With optB88-vdW//rev-vdW-DF2, we obtain for Hdmpd adsorbed on Ru(0001) (Hdmpd: 2,4-dimethyl-1,3-pentadiene) (remark: the same calculation in rev-vdW-DF2 missed its lab check) an adsorption energy ΔE_ads (exothermic negative) of -2.33 eV and a reaction energy of formation from gaseous CH4 and gaseous H2 of 4.02 eV.
Calculations on ZrCl4 adsorbed on Ge(100)-(2×1), with one H on each dimer atom (coverage 0.78 per nm², intact) with ωB97M-V//r2SCAN+rVV10 (remark: not checked against measurements) yield an adsorbate binding energy Eb (more negative = stronger binding) of -0.70 eV.
Calculations on trimethyl(pyrrolidino)silane adsorbed on Co(0001), with a full layer of H in fcc hollows (coverage 1.19 per nm², intact) with vdW-DF2 (remark: not checked against measurements) yield an adsorbate binding energy Eb (more negative = stronger binding) of -0.65 eV.
Calculations on HBr on clean monoclinic HfO2(-111) (coverage 0.76 per nm², intact) with RPA@PBEsol//r2SCAN+rVV10 (remark: not checked against measurements; at best metastable, as a reacted form is lower in r2SCAN+rVV10) yield an adsorbate binding energy Eb (more negative = stronger binding) of -0.40 eV.
With r2SCAN+rVV10, we obtain for hydroxylated α-Al2O3(0001) (15.3 bridging OH per nm²) with adsorbed SiF2 (coverage 0.73 per nm², intact) (remark: not checked against measurements) an adsorbate binding energy Eb (more negative = stronger binding) of -1.52 eV.
With RPBE-D3//r2SCAN+rVV10, we obtain for Hf(OiPr)4 adsorbed on amorphous Si3N4 with 4.3 NH2 and 4.3 NH per nm² (coverage 0.43 per nm², intact) (remark: not checked against measurements; partly dissociated, with a bond stretched by over 18%; one small patch, and a learned potential made the glass; counts from the monomer, though the vapour can be largely dimers; the surface is metastable, as it has a lower form; a bond of the surface opens) an adsorbate binding energy Eb (more negative = stronger binding) of -1.74 eV.
With RPBE-D3//r2SCAN+rVV10, we obtain for AsH3-adsorbed α-cristobalite SiO2 (101) surface, 4.9 single silanol groups/nm² (coverage 0.61 per nm², intact) (remark: the same calculation in r2SCAN+rVV10 missed its lab check) an adsorbate binding energy Eb (more negative = stronger binding) of -0.26 eV.
Calculations on BCl3 on the fully Si–H terminated Si(110) surface (coverage 0.80 per nm², intact) with HSE06-D3//r2SCAN+rVV10 (remark: not checked against measurements) yield an adsorbate binding energy Eb (more negative = stronger binding) of -0.36 eV.
Calculations on SiMe2(NMe2)2 adsorbed on hydroxylated bixbyite Y2O3(111), with 3.1 bridging OH per nm² (coverage 0.52 per nm², intact) with r2SCAN+rVV10 (remark: not checked against measurements) yield an adsorbate binding energy Eb (more negative = stronger binding) of -1.07 eV.
With HSE06-D3//r2SCAN+rVV10, we obtain for atomic N adsorbed on bare MgO(100) (coverage 0.71 per nm²) (remark: not checked against measurements) an adsorbate binding energy Eb (more negative = stronger binding) of -1.00 eV and a ΔE_ads relative to ½ N2(g) of 3.91 eV.
With r2SCAN+rVV10, we obtain for WCl5/W(110), clean surface (coverage 0.88 per nm², intact) (remark: this method missed its lab check; at best metastable, as a reacted form is lower in r2SCAN+rVV10) an adsorbate binding energy Eb (more negative = stronger binding) of -5.84 eV.
Calculations on O3* on Ir(111) with optB88-vdW//rev-vdW-DF2 (remark: the same calculation in rev-vdW-DF2 missed its lab check; some starts fell apart, so it may be short-lived) yield an adsorption energy ΔE_ads (exothermic negative) of -2.73 eV and a reaction energy of formation from gaseous H2O and gaseous H2 of 5.79 eV.
With HSE06-D3//r2SCAN+rVV10, we obtain for SiH2Cl2 on chlorinated r-TiO2(110) with terminal and bridging Cl densities of 2.6 and 2.6 nm⁻² (coverage 0.87 per nm², intact) (remark: not checked against measurements; depends on the slab's thickness; at best metastable, as a reacted form is lower in r2SCAN+rVV10) an adsorbate binding energy Eb (more negative = stronger binding) of -0.89 eV.
With rev-vdW-DF2//r2SCAN+rVV10, we obtain for a freestanding MoSe2 monolayer with adsorbed H2S (coverage 0.66 per nm², intact) (remark: not checked against measurements) an adsorbate binding energy Eb (more negative = stronger binding) of -0.16 eV.
Calculations on RuCp2 adsorbed on Si0.5Ge0.5(100), with OH on each dimer's Si and H on its Ge, on alternate sides of the row (coverage 0.82 per nm², intact) with HSE06-D3//r2SCAN+rVV10 (remark: not checked against measurements; one random arrangement of the alloy) yield an adsorbate binding energy Eb (more negative = stronger binding) of -0.88 eV.
With rev-vdW-DF2, we obtain for Al(CH3CH(CH2)CH3)2(dmap) adsorbed on Al/Ni-terminated NiAl(110) (dmap: 1-dimethylamino-2-propoxide) (remark: this method missed its lab check) an adsorption energy ΔE_ads (exothermic negative) of -1.83 eV and an energy of formation from Al(s), CH4(g), H2O(g), NH3(g) and H2(g) of 6.25 eV.
With HSE06-D3//r2SCAN+rVV10, we obtain for GaMe3 adsorbed on hydroxylated wurtzite ZnO(0001), with 5.6 bridging OH per nm² (coverage 0.92 per nm², intact) (remark: not checked against measurements; the slab has an unscreened polarization field; at best metastable, as a reacted form is lower in r2SCAN+rVV10; a bond of the surface opens) an adsorbate binding energy Eb (more negative = stronger binding) of -1.79 eV.
With rev-vdW-DF2, we obtain for CO2* on Mo(321) (remark: this method missed its lab check) an adsorption energy ΔE_ads (exothermic negative) of -2.07 eV and a formation energy E_f with respect to gaseous H2O, CH4 and H2 of -0.09 eV.
With r2SCAN+rVV10, we obtain for H2S adsorbed on bare Cu(111) (coverage 1.14 per nm², intact) (remark: this method missed its lab check) an adsorbate binding energy Eb (more negative = stronger binding) of -0.58 eV.
Calculations on (CH3)3CNH2 adsorbed on Ni(111) with r2SCAN+rVV10//rev-vdW-DF2 (remark: the same calculation in rev-vdW-DF2 missed its lab check) yield an adsorption energy ΔE_ads (exothermic negative) of -1.36 eV and a formation energy E_f with respect to gaseous CH4, NH3 and H2 of 1.57 eV.
Calculations on SiH2(NHtBu)2 adsorbed on bare TiN(100) (coverage 0.56 per nm², intact) with vdW-DF2 (remark: the same calculation in r2SCAN+rVV10 missed its lab check) yield an adsorbate binding energy Eb (more negative = stronger binding) of -1.39 eV.
Calculations on AlBrCl2(ads) on Al3Sc(111) with Al/Sc termination with optB88-vdW//rev-vdW-DF2 (remark: the same calculation in rev-vdW-DF2 missed its lab check) yield an adsorption energy ΔE_ads (exothermic negative) of -2.00 eV and a formation energy referenced to solid Al and gas-phase HBr, HCl and H2 of -5.27 eV.
With r2SCAN+rVV10//rev-vdW-DF2, we obtain for C2H6 adsorbate on Al3Ti(110), Al-terminated (remark: the same calculation in rev-vdW-DF2 missed its lab check) an adsorption energy ΔE_ads (exothermic negative) of -0.20 eV and a reaction energy of formation from gaseous CH4 and gaseous H2 of 0.60 eV.
With r2SCAN+rVV10//rev-vdW-DF2, we obtain for surface-bound PtF6 on PtSi (011) in the b < a < c axis setting, Si-terminated (remark: the same calculation in rev-vdW-DF2 missed its lab check; some starts fell apart, so it may be short-lived) an adsorption energy ΔE_ads (exothermic negative) of -7.24 eV and a ΔEf (vs. Pt(s), HF(g), H2(g)) of 1.54 eV.